Computed values

When Y2IrNi3As4 (P-4m2, #115) is calculated with mBEEF, the density of states within about 0.4 eV of the Fermi energy is 0.472 states/eV per atom.
We ran PBEsol on the (100) CoPt2Cu4 surface (Immm, #71) (slab thickness = 6.7 Å) and found that its density of states within about 0.2 eV of the Fermi energy is 0.846 states/eV per atom, its spin polarization near EF is -57.81 % and its maximum local spin moment is 1.929 μ_B.
We ran SOGGA on the (11-20) surface of Ba4SSe3 (R-3m) (6.9 Å film) (remark: doubtful: it includes the strain energy of another functional's geometry) and found that its specific surface energy is 0.7 J/m2.
We ran PBEsol on UFe2CSi (Cmcm) and found that its ΔEf is -0.4 eV/atom.
We ran HSE06+D3(BJ) on Mg at the Zr position (Mg_Zr) in zirconium trisulphide (P2_1/m, #11) (substituted fraction x = 1/8) (remark: doubtful: the cell isn't fully relaxed) and found that its calculated largest gap near EF is 0.946 eV, its calculated HOMO-LUMO energy gap ΔEHL is 0.946 eV, its total spin magnetic moment of the cell is 2 μ_B and its maximum local spin moment is 0.294 μ_B. When undoped ZrS3 (ZrSe3 type, P21/m) is measured, the optical gap is 2.08 eV (single crystal, indirect exciton gap, E perpendicular to b, optical absorption).
We ran HSE06 on Al at the In position (Al_In) (site 1 of 2) in Cu2HgIn2S5 (P1, #1) (substituted fraction x = 1/8) and found that its calculated largest gap near EF is 0.864 eV and its calculated HOMO-LUMO energy gap ΔEHL is 0.864 eV.
We ran PBEsol on the (110) Co2PtNiAl2 surface (P4mm, #99) (slab thickness = 3.9 Å) and found that its magnetic moment is 0.3 μB per atom.
We ran TM on the (11-20) surface of SrMgAu2Ge2 (P-3m1) (11.1 Å film) (remark: doubtful: it includes the strain energy of another functional's geometry) and found that its specific surface energy is 1.0 J/m2.
We ran r2SCAN+rVV10 on the (11-20) surface of SnC (R-3m) (7.1 Å film) and found that its density of states within about 0.2 eV of the Fermi energy is 0.155 states/eV per atom.
We ran HSE06 on Ga substituting for Ge (site 3 of 4) in Ge7Si3 (I-4m2) (1 in 21) and found that its ΔE_sub is 0.5 eV.
When Ga at the Ge position (Ga_Ge) in HfCoGe (P4/nmm, #129) (substituted fraction x = 1/8) is calculated with HSE06, the density of states within about 0.4 eV of the Fermi energy is 0.438 states/eV per atom.
We ran HSE06 on Br at the O position (Br_O) in copper monoxide (P4_2/mmc, #131) (substituted fraction x = 1/16) and found that its ΔE_sub is 1.7 eV.
When a sheet of Zr2TaS6 (C2/m, #12) (1L) is calculated with r2SCAN+D3(BJ), the density of states within about 0.2 eV of the Fermi energy is 0.336 states/eV per atom.
When Ni at the Co position (Ni_Co) in InCoSb (F-43m, #216) (substituted fraction x = 1/8) is calculated with r2SCAN, the density of states within about 0.4 eV of the Fermi energy is 0.598 states/eV per atom.
We ran rigid-ion Morse (force field) on the (10-10) surface of BaO (P63/mmc) (3.9 Å film) and found that its specific surface energy is 0.5 J/m2.
We ran HSE06 on the (110) surface of InCu3O2 (Cmce) (4.6 Å film) and found that its ionization potential is 5.2 eV.
When the (11-20) surface of MgCu2Se2 (R-3m) (15.7 Å film) is calculated with PBEsol, the ionization potential is 4.8 eV.
We ran PBEsol on the (110) Pb4GeTe5 surface (I4, #79) (slab thickness = 7.1 Å) and found that its specific surface energy is 0.3 J/m2.
We ran r2SCAN on the (010) Sc2Ag2SnS6 surface (C2/m, #12) (slab thickness = 5.6 Å) and found that its ionization potential is 5.2 eV.
We ran HSE06 on the (11-20) surface of WCo (R-3m) (4.0 Å film) and found that its density of states within about 0.2 eV of the Fermi energy is 0.501 states/eV per atom, its spin polarization near EF is -4.36 % and its maximum local spin moment is 2.014 μ_B.
When the (010) TiMoAl2 surface (Imm2, #44) (slab thickness = 12.6 Å) is calculated with vdW-DF3-opt2, the E_vac − EF is 4.5 eV.
We ran r2SCAN+D3(BJ)-ATM on C at the N position (C_N) (site 1 of 9) in BiN9 (P-1, #2) (substituted fraction x = 1/36) and found that its calculated largest gap near EF is 1.309 eV and its calculated HOMO-LUMO energy gap ΔEHL is 1.001 eV.
When the (100) MnPd4Cu4 surface (I4/mmm, #139) (slab thickness = 7.9 Å) is calculated with MACE-MPA-0 (machine-learned potential), the specific surface energy is 1.6 J/m2.
When neutral H in an interstitial position (H_i) in Ca3Mg2Ag (C2/m, #12) (36-atom simulation cell) is calculated with r2SCAN, the displacement d_max of the most displaced host atom is 0.190 Å.